Calculations on Lu2SbO3Br3 (C2/m, #12) with DD-r2SCANH with spin-orbit coupling yield a calculated E_g of 3.47 eV.